Simulation summary

r2SCAN+rVV10 predicts that β′-TaRu(110)/bcc niobium(100), lattice match 4 has a work of separation of 4.55 J m⁻², a shortest interatomic distance across the interface of 2.56 Å and a Φ(TaRu) − Φ(Nb) of 1.03 eV.
r2SCAN+rVV10 gives hafnium disulfide monolayer/palladium ditelluride an unrelaxed work of separation W_sep of 0.258 J m⁻², an interface distance d of 3.38 Å, a work function Φ of the contact of 4.79 eV and a sheet-induced vacuum level shift of 0.380 eV.